Calculated properties

formula  symmetry  case  method  (1/ρ)(dρ/dT) of the phonon-limited resistivity at 300 K in r2SCAN with any SOC correction [% per K]
TiWSi4  F222  spin-orbit: if heavy  Ziman's formula (on r²SCAN's electron-phonon coupling, with PBEsol's spin-orbit correction)  0.406
OsIr3Al4 intermetallic  Im-3m  spin-orbit: if heavy  Ziman's formula (on r²SCAN's electron-phonon coupling, with PBEsol's spin-orbit correction)  0.398
YAu8Al4  I4/mmm  -  Ziman's formula (on r²SCAN's electron-phonon coupling, with PBEsol's spin-orbit correction)  0.345
Cu2LuCa2Si2S  R-3m  spin-orbit: if heavy  Ziman's formula (on r²SCAN's electron-phonon coupling, with PBEsol's spin-orbit correction)  0.384
MgNi2Sn  Fm-3m  spin-orbit: if heavy  Ziman's formula (on r²SCAN's electron-phonon coupling, with PBEsol's spin-orbit correction)  0.352
La2SnO (lanthanum tin oxide)  P4/nmm  spin-orbit: if heavy  Ziman's formula (on r²SCAN's electron-phonon coupling, with PBEsol's spin-orbit correction)  0.367
BaPt3Zn2  Cmmm  -  Ziman's formula (on r²SCAN's electron-phonon coupling, with PBEsol's spin-orbit correction)  0.342
ScTaCN  P4/mmm  spin-orbit: if heavy  Ziman's formula (on r²SCAN's electron-phonon coupling, with PBEsol's spin-orbit correction)  0.440
Lu3S4 (lutetium sulfide)  Cmmm  spin-orbit: if heavy  Ziman's formula (on r²SCAN's electron-phonon coupling, with PBEsol's spin-orbit correction)  0.366
Sc7As4Te3  R-3m  spin-orbit: if heavy  Ziman's formula (on r²SCAN's electron-phonon coupling, with PBEsol's spin-orbit correction)  0.376
GaInTi4HfC3  R3m  spin-orbit: if heavy  Ziman's formula (on r²SCAN's electron-phonon coupling, with PBEsol's spin-orbit correction)  0.419
Ir2P  Fm-3m  spin-orbit: if heavy  Ziman's formula (on r²SCAN's electron-phonon coupling, with PBEsol's spin-orbit correction)  0.374